Simulation summary

SevenNet-0+D3(BJ) (machine-learned potential) gives Mg2ZrTi3O10 (Cm) a volume per atom of 12 A^3/atom. HSE12s predicts that SnGe3C2 (Cm) (at 8 GPa) has a volume per atom of 15 A^3/atom.